Simulation summary

Q: What does HSE06 on r²SCAN geometries give for an O atom (bonded to 1 In and 2 Ga; 2.84 Å from the defect) at an O vacancy holding one H (charge -1; as H on metal; the missing O was bonded to 1 In, 2 Ga and 1 Zn; nearest metals Ga at 1.8 Å, In at 2.0 Å, In at 2.2 Å, Zn at 2.5 Å and In at 3.2 Å) in amorphous In-Ga-Zn-O (In:Ga:Zn = 1:2:1) (remark: such values missed their lab check; a learned potential made the glass; the structure isn't a minimum in HSE06; metals trap two of the electrons, and in HSE06 such forms are almost never as stable as charge +1)?
A: The quadrupole coupling C_Q of ¹⁷O is 5.11 MHz.

Q: What does LAK on r²SCAN geometries give for an O atom (bonded to 2 In and 2 Zn at 1.96 to 2.16 Å) in amorphous In-Ga-Zn-O (In:Ga:Zn = 3:1:2) (pristine, quenched model 4) (remark: such values missed their lab check; a learned potential made the glass)?
A: The quadrupole coupling C_Q of ¹⁷O is -0.75 MHz.